Computed values

In_P point defect near the Al2O3/In-terminated InP(001) heterointerface, 7.8 Å into the InP from interface 2, the lower cation-terminated (001) face of InP against Al2O3, at a site bonded to 4 In by HSE06 (remark: one site in one model; one charge is only metastable; this method missed its lab check) -> position of the vertical -1 → -2 level above the top of the valence band of InP 1.62 eV, structural relaxation energy after vertical charging, q = -1 to q = -2 0.26 eV, position of the vertical -2 → -1 level above the top of the valence band of InP 1.12 eV, structural relaxation energy after vertical charging, q = -2 to q = -1 0.25 eV, 1D configuration coordinate offset ΔQ, charge states -1/-2 3.3 amu^½ Å